Simulation summary

| Formula | Symmetry | Case | Theory | Result |
|---|---|---|---|---|
| ordered Sn₀.₅Ge₀.₂₅Si₀.₂₅ | Pmm2, No. 25 | uniaxial strain ε = -0.75% along [010] | rMS-RPBEl | cell volume per atom 28.1 Å³/atom |
| SrLaAuSTe₂ | Cmcm, No. 63 | under biaxial strain of +1.6% in the (001) plane | r²SCAN | calculated minimum direct band gap 1.075 eV |
| InSc₃O₆ | R3̄, No. 148 | - | PET-MAD-S 1.6 (machine-learned potential) | lowest zone-center optical phonon frequency (negative if imaginary) 137.6 1/cm; mean κ_lat (T = 300 K) 9.490 W/m·K; lattice thermal conductivity perpendicular to the c axis at 300 K 10.86 W/m·K; κph ∥ c at 300 K 6.755 W/m·K; directionally averaged lattice thermal conductivity at 300 K without isotope scattering 9.496 W/m·K |
| InAl₃N₂As₂ | P3m1, No. 156 | - | HISS | calculated band-gap energy 0.00 eV |